{"compound": "reaction CH3OH* → CH3* + OH* on Ru(0001) precovered with 1.3 dmbd per nm²", "system": "1.59 nm² cell, dmbd: 2,3-dimethylbutadiene", "method": "rev-vdW-DF2", "remark": "not checked against measurements", "energy change of the surface reaction, each species adsorbed on its own [eV]": -0.85}
{"compound": "hexagonal La₂O₃", "system": "N–Al complex (N_O–Al_La), charge +4, at a 4-fold site of O, C1 symmetry, atom: the defect's N, with 2 O, 1 Al and 2 La as neighbours", "method": "r²SCAN", "largest eigenvalue of the on-site force-constant matrix (all other atoms held fixed) [eV/Å²]": 49.3, "self-force constant along the middle principal axis with the rest of the lattice frozen [eV/Å²]": 28.5, "on-site force constant along the softest direction (all other atoms fixed) [eV/Å²]": 6.49}
{"compound": "Ge(100)-2×1 surface saturated with H–Ge–Ge–SH dimers, all oriented the same way within a row", "system": "surface S atom (bonded to Ge, and to Mo of the adsorbate; 0.1 Å above the adsorbate-free surface's top heavy atom) beside the adsorbed product of the step S-H* + MoO2Cl2 → S-MoO2Cl* + HCl, coverage 0.78 per nm²", "method": "r2SCAN on r2SCAN+rVV10 geometries", "remark": "the product may have lower forms", "atoms-in-molecules (AIM) charge on S in the ground state [e]": -0.66}
{"compound": "gaseous SiF2(SMe)", "system": "name: difluoro(methanethiolato)silicon", "method": "binary-encounter-Bethe (BEB) theory on G0W0 levels//ωB97X-D3(BJ)", "remark": "this method missed its lab check", "peak total electron-impact ionisation cross-section [Å²]": 11.5}
{"compound": "low quartz (SiO₂)", "system": "vacancy–C complex (V_O–C_O), net spin 1 μB at charge +1 and 2 μB at charge 0", "method": "DD-r2SCAN", "remark": "the spin is unsure; a lower electronic state was found; such values missed their lab check", "emission bandwidth at 0 K for hole capture by a center of charge 0 [eV]": 0.76}
{"compound": "cubic SrTiO₃ (Pm-3m) with a 6.25% Nb fraction on the Ti sublattice (1.0×10²¹ cm⁻³)", "system": "periodic array of neutral dopants, at the undoped r2SCAN lattice, no spin-orbit coupling", "method": "TASK on r2SCAN geometries", "remark": "not checked against measurements; forms that distort the whole host were lower", "Ev(doped) − Ev(undoped) for the lowest sublevel of the split edge [eV]": -0.174, "spectral weight of the lowest sublevel of the split valence band edge [%]": 13, "energy shift upon doping of the second-lowest component of the split valence band maximum [eV]": -0.062, "spectral weight w of the second-lowest-lying state split from the VB edge [%]": 87}
{"compound": "zinc-blende ZnS", "space_group": "F-43m", "system": "Fe replacing Zn", "method": "HSE", "remark": "less sure for a partly filled d or f shell; the host's gap may be too narrow; this method missed its lab check", "(0/+) CTL above the VBM [eV]": 0.66, "(0/+) CTL below the CBM [eV]": 2.71, "(-/0) CTL above the VBM [eV]": 3.21, "(-/0) CTL below the CBM [eV]": 0.16, "observed": "ZnS (phase not stated): defect level above the valence band 1.75 eV (for Fe, single donor (0/+))"}
{"compound": "activated complex in the gas-phase protolytic reaction between SiH₂IOCH₃ and CH₃OH that yields SiH₂(OCH₃)₂ and HI", "system": "singlet path", "method": "ωB97X-D3(BJ)", "breaking silicon–iodine bond distance [angstrom]": 2.71, "Mayer bond order of the breaking Si–I bond": 0.73, "breaking hydrogen–oxygen bond distance [angstrom]": 0.98, "Mayer bond order of the breaking H–O bond": 0.86, "distance between the Si and O atoms of the bond being made [angstrom]": 1.88, "BO_Mayer(Si–O) of the forming bond": 0.63}
{"compound": "amorphous oxide with a metal composition of In:Ga:Zn = 2:1:3", "system": "O atom (neighbours Zn at 1.92 Å (which has 4 O), Zn at 2.01 Å (5 O), In at 2.03 Å (6 O), In at 2.54 Å (5 O)), defect-free, quenched sample 4, 1 eV broadening, energy scale calibrated to ZnO's measured peak", "method": "r2SCAN with half a core hole", "remark": "not checked against measurements; a learned potential made the glass", "maximum cross-section σ_max of the 1st of 2 O K-edge absorption peaks [Mb]": 1.09, "O K-edge XAS intensity at the top of peak 2 of 2 (as a cross section) [Mb]": 0.96}
{"compound": "F interstitial in amorphous In-Ga-Zn-O (In:Ga:Zn = 2:1:2)", "system": "mean over sites", "method": "r²SCAN", "remark": "a learned potential made the glass; not checked against measurements; a lower hop is often missed; one hop doesn't show how mobile it is", "lowest single-hop migration barrier of F, charge -1 [eV]": 0.77}
{"compound": "La-doped polar orthorhombic (Pca2_1) HfO₂ with La on 6.25% of cation sites, compensating vacancies on 1.56% and uncompensated vacancies on 3.12% of the O sites", "system": "stress-free, one quasi-random Hf30La2O61 cell, uniform polarization reversal through the tetragonal structure", "method": "GGA-PBEsol", "remark": "not checked against measurements; an electronic state is unsure; the tetragonal structure is distorted", "barrier height for polarization switching [meV per formula unit]": 85.3, "energy of the switched state referenced to the as-built state, dopants staying on the same sites [meV per formula unit]": 56.5}
{"compound": "Si(OH)₃-NHSiH₃ + H2O reaction in aqueous solution (Si–N cleavage, silicon nitride cluster model)", "system": "no further explicit waters, etchant at 1 mol/L, an alternative to the lowest path found, associative path", "method": "ωB97M-V/C-PCM//B3LYP-D4", "remark": "this method missed its lab check; ωB97M-V's Si-N barriers are far below those from measured etch rates", "ΔG‡ at 25 °C (maximum rise in G from the reactants or any prior minimum) [kJ/mol]": 135.0}
{"compound": "first intermediate in the aqueous cleavage of the Si-O bond of SiF3-OSi(CH3)3 (a cluster model of a silylated oxide or low-k film) by water", "system": "3 further explicit waters, in pure water, associative path; at this point: adduct", "method": "ωB97M-V/SMD//B3LYP-D4", "Si-O Wiberg bond order (bond to the leaving group)": 0.71}
{"compound": "H₃PO₄-mediated Si–N bond cleavage in the SiF₃-N(SiH₃)₂ cluster model of SiN_x in water", "system": "1 further explicit water, etchant at 1 mol/L, associative path", "method": "LC-ωPBE-D3(BJ)/SMD//B3LYP-D4", "remark": "this method missed its lab check", "free energy of the pre-reaction complex with respect to the isolated reactants at 25 °C [kJ/mol]": 27.6, "activation free energy from the separated reactants to the first transition state (Si–O bond formation) at 25 °C [kJ/mol]": 30.0, "ΔG(INT1, adduct) at 25 °C relative to separated reactants [kJ/mol]": 13.6, "ΔG(separated reactants → TS2) at 25 °C (H transfer) [kJ/mol]": 36.3, "ΔG(IM2) relative to isolated reactants (adduct, T = 25 °C) [kJ/mol]": 6.3, "free energy of the third transition state (Si-N bond breaking) with respect to the isolated reactants at 25 °C [kJ/mol]": 25.4}
{"compound": "Ti5 cluster adsorbed on monolayer MoTe₂", "system": "lowest form found, unreacted with the surface", "method": "r2SCAN+rVV10", "remark": "this method missed its lab check", "average adatom–adatom binding energy per atom of the cluster, isolated-adatom reference (positive = attractive) [eV]": 1.17, "per-atom energy with the bulk metal as zero [eV]": 1.89, "binding energy per atom relative to free atoms (positive = bound) [eV]": 2.99, "ΔE of fission into supported clusters of size 3 and 2 [eV]": 2.59}
{"compound": "the gas-phase oxidative addition Rh(acac)(CO) + H2S → RhH(acac)(SH)(CO)", "system": "acac: acetylacetonate", "method": "PW6B95-D3(BJ)//ωB97X-D3(BJ)", "remark": "the same calculation in ωB97M-V missed its lab check on transition metals' reaction enthalpies", "298 K reaction enthalpy [kJ/mol]": -106.7}
{"compound": "ZrSiO₄", "space_group": "I4₁/amd", "system": "F–vacancy pair moving on the O sublattice, path: the lowest for long-range travel, charge +1", "method": "r²SCAN", "remark": "a rival form or path lies close; not checked against measurements", "lowest principal component of the activation elastic dipole tensor, transition state minus the orientation average of the ground state (positive if the crystal expands) [eV]": -4.8, "ΔP2 (ΔP1 ≤ ΔP2 ≤ ΔP3), principal values of the saddle-point elastic dipole minus the orientation-averaged ground-state dipole, positive = expansive [eV]": 0.8, "largest eigenvalue of ΔPij = Pij(saddle) − ⟨Pij(ground state)⟩ averaged over orientations (positive for lattice expansion) [eV]": 9.6}
{"compound": "monoclinic HfO2", "space_group": "P21/c", "system": "Ca on Hf's site next to N on O's site, charge +3, at a 3-fold site of O, C1 symmetry, local vibrational mode: the highest of 2", "method": "r²SCAN", "remark": "its lab check passed, but had no case like this; the structure may be metastable in r2SCAN", "vibrational frequency in the harmonic approximation [1/cm]": 993, "ω_harm (96-site cell, 1 k-point) [1/cm]": 996, "harmonic vibrational frequency with the defect's ¹⁴N replaced by ¹⁵N [1/cm]": 971}
{"compound": "an As dangling bond (backed by one Al, one Ga and one In) near the interface of Al2O3 on As-terminated In0.5Ga0.5As(001)", "system": "1.0 Å into the In0.5Ga0.5As from interface 2, the lower As-terminated (001) face of In0.5Ga0.5As against Al2O3, total charge 0, reaction: As-H → bare As + H on a nearby anion", "method": "HISS", "remark": "one path at one site in one model; may include a change elsewhere in the stack; more than one step, with one saddle converged; not checked against measurements", "forward energy barrier [eV]": 1.06, "reverse barrier [eV]": 0.70}
{"compound": "wurtzite AlN", "space_group": "P63mc", "system": "C on N's site next to Zn on Al's site, charge -1, spin 1/2, about C3v symmetry", "method": "DD-PBE0 on HSE06 geometries", "summed spin population Σρ(Al) [electrons]": 0.05, "summed spin population Σρ(C) [electrons]": 0.59, "summed spin population Σρ(N) [electrons]": 0.24, "summed spin population Σρ(Zn) [electrons]": 0.11}
{"compound": "a single Ni adatom at an A step (with a square microfacet) of Re(0001)", "method": "transition-state theory on PBEsol with r2SCAN+rVV10's prefactor", "remark": "the same calculation in r2SCAN+rVV10 missed its lab check on barriers; the prefactor is assumed, and may be tenfold off", "exchange rate per path for step descent at 25 °C [s⁻¹]": 1.1, "exchange rate per path for step descent at 100 °C [s⁻¹]": 360, "exchange rate per path for step descent at 250 °C [s⁻¹]": 280000, "exchange rate per path for step descent at 400 °C [s⁻¹]": 1.1e+07}
{"compound": "amorphous indium gallium oxide with an atomic In:Ga ratio of 1:2", "system": "H atom (neighbours Ga at 1.53 Å (which has 3 O); nearest O at 2.43 and 2.58 Å) at an O vacancy holding two H (charge 0; as two H on metals; the missing O was bonded to 2 Ga; nearest metals Ga at 1.7 Å, Ga at 1.9 Å, Ga at 2.6 Å, In at 3.4 Å and In at 3.5 Å)", "method": "r²SCAN", "remark": "such values missed their lab check, which had only other elements; a learned potential made the glass; includes a lasting rearrangement of the glass", "quadrupolar coupling C_Q(²H) [MHz]": 0.085, "quadrupolar asymmetry parameter ηQ": 0.12}
{"compound": "isolated Ga adatom on Cl-passivated Si(111) with one Cl per top-layer Si atom", "method": "GGA-PBEsol", "remark": "the same calculation in r2SCAN+rVV10 missed its lab check on barriers", "lowest hopping diffusion barrier [eV]": 0.170}
{"compound": "(CH3)3CNH2 adsorbed on Rh(111) precovered with 3.0 CH2CHCH2 per nm²", "system": "1.01 nm² cell", "method": "r2SCAN+rVV10//rev-vdW-DF2", "remark": "the same calculation in rev-vdW-DF2 missed its lab check on clean surfaces; the layer rearranges into a higher form than its reference, and a lower one may exist; the slab's lower magnetic state isn't used", "chemisorption or physisorption energy (negative if bound) [eV]": -0.96, "coverage-induced change in adsorption energy from the clean surface (positive if weaker) [eV]": 0.71}
{"compound": "diffusion of the pair of substitutional Si and a vacancy on Al sites along the Σ5 (310)[001] symmetric tilt grain boundary in CsCl-type RhAl", "method": "r²SCAN", "remark": "not checked against measurements", "defect segregation energy, E_seg, from the RhAl bulk to the boundary (negative for attraction) [eV]": -0.67}
{"compound": "6-atom tungsten cluster on the bare (110) surface of rutile TiO₂", "system": "lowest flat-lying form", "method": "r2SCAN+rVV10", "remark": "depends on the slab's thickness; the flat form isn't level", "shortest W-W internuclear distance in the cluster [angstrom]": 2.38, "closest contact with a surface O atom [angstrom]": 1.95, "total Bader charge of the cluster [e]": 3.29, "Σm_Hirshfeld over the cluster atoms (spin only) [Bohr magnetons]": 0.1, "E_adh (vs. isolated cluster at its as-adsorbed geometry, positive if bound) [eV]": 13.16}
{"compound": "amorphous In-Ga-Zn oxide (In:Ga:Zn = 1:3:6)", "system": "O atom (bonded to 2 Ga and 1 Zn; 2.77 Å from the defect) at an O vacancy holding one H (charge +1; as H on metal; the missing O was bonded to 2 Ga and 2 Zn; nearest metals Zn at 1.8 Å, Ga at 1.9 Å, Ga at 2.4 Å, Zn at 2.4 Å and Ga at 3.5 Å)", "method": "HSE06 on r2SCAN geometries", "remark": "such values missed their lab check; a learned potential made the glass", "C_Q(¹⁷O) [MHz]": 3.88}
{"compound": "ZB InP", "system": "Os replacing In, net spin 0 μB at charge +1 and 1 μB at charge 0", "method": "HISS", "remark": "such values missed their lab check", "emission FWHM at 0 K for electron capture in charge state +1 [eV]": 0.15, "emission bandwidth at 0 K for hole capture by a center of charge 0 [eV]": 0.15}
{"compound": "Pd₃Be", "space_group": "Cmcm", "system": "(110) top surface, current in that plane and perpendicular to [1-10], single crystal with fully diffuse surfaces", "method": "r2SCAN + a Boltzmann size-effect model", "remark": "not checked against measurements; its bulk resistivity comes from a calculation that missed its lab check", "square-wire resistivity at 295 K and 5 nm linewidth [micro-ohm cm]": 38.1, "square-wire resistivity at 295 K and 10 nm linewidth [micro-ohm cm]": 23.3, "square-wire resistivity at 295 K and 20 nm linewidth [micro-ohm cm]": 15.5}
{"compound": "MgO", "space_group": "Fm-3m", "system": "B on Mg's site next to F on O's site, charge 0, atom: F with 3 Mg at 1.86 to 1.98 Å, part of the defect", "method": "r²SCAN", "QTAIM atomic charge of F in the ground state [e]": -0.94}
{"compound": "O atom transfer from adsorbed HCO to the Al-terminated NiAl(100) surface, leaving CH*", "method": "r2SCAN+rVV10//rev-vdW-DF2", "remark": "the same calculation in rev-vdW-DF2 missed its lab check", "energy barrier for the surface reaction from the adsorbed initial state [eV]": 0.46}
{"compound": "amorphous oxide with a metal composition of In:Ga:Zn = 3:2:1", "system": "Ga atom (neighbours O at 1.83, 1.83 and 1.84 Å; H at 1.57 Å; nearest metal Ga at 2.96 Å; 1.57 Å from the defect) at interstitial H (charge -1; as H on metal; nearest metals Ga at 1.6 Å, Zn at 1.8 Å, Ga at 2.9 Å, Ga at 3.2 Å and In at 3.4 Å)", "method": "r²SCAN", "remark": "such values missed their lab check; a learned potential made the glass; usually not the lowest form at this charge", "⁷¹Ga QCC (C_Q) [MHz]": -12.0, "quadrupolar asymmetry parameter ηQ": 0.77}